Simulation summary

formula & symmetry & method & formation energy [eV/atom] \\
\hline
MgAgAsO$_4$ & Cmcm & MACE-MPA-0+D3(BJ) (machine-learned potential) & -1.6 \\
Cu$_3$Ag & I4/mmm & optB88-vdW & 0.1 \\
ZrPdP & P$\bar{6}$2m & r²SCAN+rVV10 & -1.2 \\
La$_3$Sn & Pm$\bar{3}$m & AM05 & -0.5 \\